Calculations on Ca3Mg2Au2P4 (P-3m1) with r²SCAN yield an electric field gradient V<sub>zz</sub> at Mg of 0.26 ×10²¹ V/m², an asymmetry parameter of the electric field gradient at Mg of 0.00, a magnitude of e²qQ/h at the Mg site of 1.27 MHz and a max. NQR freq. (Mg) of 0.381 MHz.
With r²SCAN, we obtain for ScRhB<sub>4</sub> (Cmmm, #65) an electric field gradient V<sub>zz</sub> at Sc of 0.23 ×10²¹ V/m², an asymmetry parameter of the electric field gradient at Sc of 0.46, a magnitude of e²qQ/h at the Sc site of 1.25 MHz, a max. NQR freq. (Sc) of 0.262 MHz, an electric field gradient V<sub>zz</sub> at Rh of 1.62 ×10²¹ V/m² and an asymmetry parameter of the electric field gradient at Rh of 0.70.
With r²SCAN, we obtain for YMgRh4In2 (P4/mmm) an electric field gradient V<sub>zz</sub> at Y of 0.52 ×10²¹ V/m², an asymmetry parameter of the electric field gradient at Y of 0.00, an electric field gradient V<sub>zz</sub> at Mg of 0.09 ×10²¹ V/m², an asymmetry parameter of the electric field gradient at Mg of 0.00, a magnitude of e²qQ/h at the Mg site of 0.441 MHz and a max. NQR freq. (Mg) of 0.132 MHz.
With r²SCAN+U+rVV10, we obtain for KSrCrCl<sub>6</sub> (P-31c, #163) an electric field gradient V<sub>zz</sub> at K of 0.145 ×10²¹ V/m², an asymmetry parameter of the electric field gradient at K of 0.00, a magnitude of e²qQ/h at the K site of 0.211 MHz, a max. NQR freq. (K) of 0.106 MHz, an electric field gradient V<sub>zz</sub> at Sr of 4.60 ×10²¹ V/m² and an asymmetry parameter of the electric field gradient at Sr of 0.00.
Calculations on C<sub>14</sub>H<sub>10</sub>CdN<sub>6</sub>Zn (Cccm, #66) with r²SCAN+rVV10 yield an electric field gradient V<sub>zz</sub> at Cd of -4.63 ×10²¹ V/m², an asymmetry parameter of the electric field gradient at Cd of 0.44, an electric field gradient V<sub>zz</sub> at Zn of 0.95 ×10²¹ V/m², an asymmetry parameter of the electric field gradient at Zn of 0.31, a magnitude of e²qQ/h at the Zn site of 2.81 MHz and a max. NQR freq. (Zn) of 0.827 MHz.
With r²SCAN, we obtain for Ba<sub>2</sub>CdTeO<sub>6</sub> (R-3, #148) an electric field gradient V<sub>zz</sub> at Ba of 0.66 ×10²¹ V/m², an asymmetry parameter of the electric field gradient at Ba of 0.00, a magnitude of e²qQ/h at the Ba site of 3.79 MHz, a max. NQR freq. (Ba) of 1.89 MHz, an electric field gradient V<sub>zz</sub> at Cd of 0.21 ×10²¹ V/m² and an asymmetry parameter of the electric field gradient at Cd of 0.00.
Calculations on Hf4SiAs (P4/mcc) with r²SCAN yield an electric field gradient V<sub>zz</sub> at Hf of 7.27 ×10²¹ V/m², an asymmetry parameter of the electric field gradient at Hf of 0.63, a magnitude of e²qQ/h at the Hf site of 593 MHz, a max. NQR freq. (Hf) of 122 MHz, an electric field gradient V<sub>zz</sub> at Si of 4.52 ×10²¹ V/m² and an asymmetry parameter of the electric field gradient at Si of 0.00.
With r²SCAN, we obtain for Tl3TiOF5 (P1) an electric field gradient V<sub>zz</sub> at Ti of -4.76 ×10²¹ V/m², an asymmetry parameter of the electric field gradient at Ti of 0.32, a magnitude of e²qQ/h at the Ti site of 28.4 MHz, a max. NQR freq. (Ti) of 6.03 MHz, an electric field gradient V<sub>zz</sub> at O of -2.22 ×10²¹ V/m² and an asymmetry parameter of the electric field gradient at O of 0.51.